Simulation summary

With r2SCAN on r2SCAN+rVV10 geometries, we obtain for a surface Ge atom (bonded to 3 Ge, and to Ga of the adsorbate; 0.2 Å below the adsorbate-free surface's top heavy atom) beside intact adsorbed GaMe3 on bare Ge(100), with buckled dimers (p(2×2)) (coverage 0.78 per nm²) (remark: at best metastable, as a reacted form is lower) a Bader charge of Ge (ground state) of 0.03 e and a Bader charge of Ge (with the core hole, counting its charge) of -0.23 e.
Calculations on the (Y<sub>Ge</sub>–v<sub>O</sub>) defect complex in α-quartz GeO<sub>2</sub> (No. 152) (in the q = +1 charge state) with r2SCAN yield a Bader charge of Ge (one atom 5.1 Å from the defect's centre) of 2.49 e, a Bader charge of Ge (one atom 5.3 Å from the defect's centre) of 2.49 e and a Bader charge of O (one atom 6.6 Å from the defect's centre) of -1.23 e.